At the rev-vdW-DF2 level, Cd2SnMgO4 (space group Pmm2) shows a calculated smallest direct gap of 1.706 eV.
According to PBE, ordered HfGe0.5Si0.5O4 (space group Cmm2) has a calculated smallest direct gap of 2.856 eV.
According to PBEsol, zinc-blende AlP has a calculated smallest direct gap of 3.125 eV. When it is measured, the smallest direct gap is 3.63 eV (zincblende, 4 K, optical).
According to HSE06@PBE, ordered Sn0.5Ge0.5Se0.75Te0.25 (space group Pm) (+2.25% shear strain between [010] and [001]) (remark: doubtful: the k-points may have missed a band edge, or a crossing of bands) has a calculated smallest direct gap of 1.123 eV.